First-principles data

ZrMoWO$_8$ (P3m1, no. 156) by MS-B86bl (remark: doubtful: it includes the strain energy of another functional's geometry) → energy of mixing from ZrMo2O8 and ZrW2O8 in the P-3m1 structure -0.190 meV/atom